Calculated properties

scalar-relativistic r²SCAN predicts that a pair of neutral Sc and Hg atoms in vacuum (lowest electronic state obtained, classical binary collision, repulsive part of the potential only, mercury on scandium at rest, incident energy in the lab frame) (remark: not checked against measurements) has a nuclear contribution to the stopping cross section at 546 eV of 756 eV Å², a nuclear contribution to the stopping cross section at 1639 eV of 1400 eV Å², a nuclear contribution to the stopping cross section at 5462 eV of 2580 eV Å² and a nuclear contribution to the stopping cross section at 16386 eV of 4110 eV Å². scalar-relativistic CCSD(T) gives a pair of neutral O and W atoms in vacuum (head-on impact, CM-frame energies, lowest electronic state obtained) (remark: not checked against measurements) a turning-point distance for a collision energy of 300 eV of 0.675 angstrom, a turning-point distance for a collision energy of 1000 eV of 0.4769 angstrom and a turning-point distance for a collision energy of 3000 eV of 0.3248 angstrom. ωB97M-V//r²SCAN+rVV10 gives the reaction O-SiH(NMe2)2* + H → O-Si(NMe2)2* + H2 (hydrogen abstraction by a radical; following O-H* + SiH(NMe2)3 → O-SiH(NMe2)2* + HNMe2; the grafted Si is bonded to one O of the surface) on α-cristobalite SiO2(101) with 4.9 single Si-OH groups per nm² (lateral cell area of 1.63 nm²) (remark: not checked against measurements) a surface reaction barrier from the adsorbed reactant, E_act of 0.08 eV, an ETS relative to separated reactants of 0.23 eV, an Ea,rev (from adsorbed products) of 0.59 eV and an overall reaction barrier, maximum energy rise from any state to a subsequent state, including product desorption of 0.23 eV. r²SCAN on HSE06 geometries gives F on O's site in monoclinic ZrO2 (space group P21/c) (charge 0, spin 1/2, on the O site with 3 Zr at a mean 2.09 Å, about C1 symmetry, nucleus: Zr with 7 O at 2.06 to 2.25 Å, 3.41 Å from the atom with the most spin) (remark: not checked against measurements) a quadrupole interaction constant eQV_zz/h for zirconium-91 of -26.1 MHz. r²SCAN+rVV10//rev-vdW-DF2 gives the reaction Ru(EtCp)* + O* → Ru* + cyclo[C(CH2CH3)CHCH(O)CHCH]* on Ru(10-11) (remark: the same calculation in rev-vdW-DF2 missed its lab check; the path may rise further; only an estimate, as no saddle converged) an activation energy relative to the separately adsorbed reactants of 2.04 eV. HSE06-D3//r²SCAN+rVV10 gives EtSH adsorbed on β-Si3N4(0001) with 6.0 F and 6.0 NH per nm² (molecular adsorbate, areal density 0.67 nm⁻²) (remark: not checked against measurements) an adsorption energy (negative if bound) of -0.50 eV. harmonic transition-state theory on RPBE//rev-vdW-DF2 gives the reaction SiH2Cl2* → SiHCl2* + H* on Ni/Si-terminated NiSi(111) precovered with 1.9 acac per nm² (1.54 nm² cell, acac: acetylacetonate) (remark: the reactant is unbound in this method, so this means little) a log10 of the forward rate constant in s⁻¹ at 200 °C of 12.8, a log10 of the forward rate constant in s⁻¹ at 300 °C of 12.8 and a log10 of the forward rate constant in s⁻¹ at 400 °C of 12.9. LDA gives La/F co-substituted polar orthorhombic ZrO2, La at 12.5% of the cation sublattice and F at 6.25% of the anion sublattice (zero pressure, single Zr28La4O60F4 SQS realization, uniform (no nucleation or domain walls) switching via Pbcm with through-plane O displacement past the cations) (remark: not checked against measurements) a switching barrier Eb of 132.8 meV per formula unit, an energy difference between the reversed and initial states at fixed dopant positions of 14.2 meV per formula unit and a Psp (half the switching charge along c) of 67.0 μC/cm2. r2SCAN gives polar orthorhombic (space group No. 29) Hf0.5Zr0.5O2 with Ge on 6.25% of cation sites and uncompensated V_O on 1.56% of the O sublattice (stress-free, one Hf15Zr15Ge2O63 SQS, monodomain, 1 = long axis, 3 = polarization direction with fluorite as the nonpolar reference) (remark: not checked against measurements) an elastic tensor component C44 of 81 GPa, an elastic tensor component C55 of 71 GPa and an elastic tensor component C66 of 108 GPa. B3LYP-D4/C-PCM predicts that water attack on cluster-modeled SiO2 (Si(OH)3-OSiH3) with Si-O bond rupture in aqueous solution (associative mechanism, in pure water, 4 extra water molecules treated explicitly) (remark: this method missed its lab check) has a free energy difference at 25 °C between the two points that fix the ωB97M-V barrier (upper minus lower) of 92.4 kJ mol⁻¹. r²SCAN + Boltzmann transport with a constant mean free path gives Pt5Bi8I3 (space group C2/m) (r2SCAN structure, axes b < c < a) (remark: this method missed its lab check; without dispersion, so weakly bound layers or chains may lie too far apart; so anisotropic that a polycrystal's value can lie far from the mean) a direction-averaged ordinary low-field Hall coefficient RH at 295 K (negative for electrons) of 21.4 ×10⁻¹⁰ m³/C. PBE0-D3(BJ)//ωB97X-D3(BJ) predicts that the dipolar dissociation (DD) channel e⁻ + Ge(NH2)2 → [NH2]⁻ + [Ge(NH2)]⁺ + e⁻ (gas phase) (remark: not checked against measurements) has a 0 K thermochemical threshold energy of 9.85 eV. r²SCAN with HSE06 band edges predicts that the point defect P_i in cubic boron nitride (space group F-43m) (under the most favourable growth conditions for the dopant, Δμ_P = 0 eV relative to the elemental phase) (remark: a lower state may be missing; an unsure finite-size correction; not checked against measurements) has a formation energy at the VBM for charge state +2 of 10.32 eV. r²SCAN+rVV10 gives 2-dimethylaminoethanol adsorbed on hydroxylated α-Al2O3(0001), with 15.3 bridging OH per nm² (molecular adsorbate, areal density 0.73 nm⁻²) a net Bader charge of the adsorbate of -0.01 e and a vacuum level shift upon adsorption of -0.07 eV. ωB97M-V/SMD//B3LYP-D4 with 12 explicit outer waters gives [Fe(C6H4O2)(H2O)4](aq) (octahedral, quintet, ligand bound by 2 phenolic O; ligand, in any protonation state: catecholate) a sum of IAO charges on the outer-shell water molecules of 0.04 e. scalar-relativistic r²SCAN gives a pair of neutral Si and Tc atoms in vacuum (head-on impact, CM-frame energies, lowest electronic state obtained) (remark: not checked against measurements; r2SCAN's free Tc atom has a configuration that isn't the lowest in CCSD(T)) a turning-point distance for a collision energy of 1 eV of 1.655 angstrom, a turning-point distance for a collision energy of 3 eV of 1.593 angstrom, a turning-point distance for a collision energy of 10 eV of 1.453 angstrom, a turning-point distance for a collision energy of 30 eV of 1.252 angstrom and a turning-point distance for a collision energy of 100 eV of 1.001 angstrom.